{"formula": "PtPd3SiGe3", "sg": "Pm", "case": "biaxial ε∥ = -1%, (001) plane", "xc": "MS2", "density of states within about 0.2 eV of the Fermi level [states/eV per atom]": 0.261}
{"formula": "ordered Hf0.5Zr0.5WMo", "sg": "Imm2", "case": "biaxial ε∥ = +0.75%, (001) plane", "xc": "PBEsol", "density of states within about 0.2 eV of the Fermi level [states/eV per atom]": 0.490, "energy relative to the unstrained cell [meV/atom]": 1.780, "mean in-plane stress, positive in tension [GPa]": 2.193}
{"formula": "WTi3Si2Ge2", "sg": "Pm", "xc": "r²SCAN", "density of states within about 0.2 eV of the Fermi level [states/eV per atom]": 0.476}
{"formula": "CuGaS2", "sg": "P4/mmm", "case": "-1.6% uniaxial deformation along [001]", "xc": "PBE+D3(BJ)", "density of states within about 0.2 eV of the Fermi level [states/eV per atom]": 0.365, "mean Fermi velocity [10⁵ m/s]": 7.035, "energy relative to the unstrained cell [meV/atom]": 2.488, "uniaxial stress, positive in tension [GPa]": -3.488}
{"formula": "Ta2Nb4C3", "sg": "C2/m", "case": "ordering with C2/m symmetry, 50% of pairs unlike", "xc": "TPSS", "density of states within about 0.2 eV of the Fermi level [states/eV per atom]": 0.293}
{"formula": "TiTaAl6", "sg": "C2/m", "xc": "PBEsol", "density of states within about 0.2 eV of the Fermi level [states/eV per atom]": 0.318}
{"formula": "BiNbAs2Cl2", "sg": "P-6m2", "xc": "r²SCAN+rVV10", "density of states within about 0.2 eV of the Fermi level [states/eV per atom]": 0.525}
{"formula": "MnCoPd2", "sg": "Pmmm", "case": "-0.5% uniaxial strain along [001]", "xc": "WC", "density of states within about 0.2 eV of the Fermi level [states/eV per atom]": 0.833, "mean Fermi velocity [10⁵ m/s]": 3.086, "spin polarisation near the Fermi level [%]": -60.95, "largest spin moment on one atom [μB]": 3.736}
{"formula": "CrFePtNi", "sg": "P4mm", "case": "on the lattice of MoFePtNi", "xc": "WC", "density of states within about 0.2 eV of the Fermi level [states/eV per atom]": 1.044, "mean Fermi velocity [10⁵ m/s]": 2.608, "spin polarisation near the Fermi level [%]": -10.78, "largest spin moment on one atom [μB]": 2.928}
{"formula": "HfAu2", "sg": "I4/mmm", "xc": "r²SCAN", "density of states within about 0.2 eV of the Fermi level [states/eV per atom]": 0.473, "mean Fermi velocity [10⁵ m/s]": 3.305}
{"formula": "CaBi2Pb", "sg": "P4/mmm", "case": "ε = +1% along [100], all other strain components zero", "xc": "WC", "density of states within about 0.2 eV of the Fermi level [states/eV per atom]": 0.585, "mean Fermi velocity [10⁵ m/s]": 6.792}
{"formula": "FeAu2Ni", "sg": "P4/mmm", "case": "same cell size and shape as FePt2Ni", "xc": "PBE", "density of states within about 0.2 eV of the Fermi level [states/eV per atom]": 1.334, "mean Fermi velocity [10⁵ m/s]": 1.990, "spin polarisation near the Fermi level [%]": -78.85, "largest spin moment on one atom [μB]": 3.005}